Calculated properties

At the PBE level, RuCoGeSi in P21 shows a D(E) averaged from about 0.2 eV below to about 0.2 eV above EF of 0.404 states/eV per atom, a spin polarization P close to the Fermi level of -20.79 % and a maximum local spin moment of 0.759 μ_B.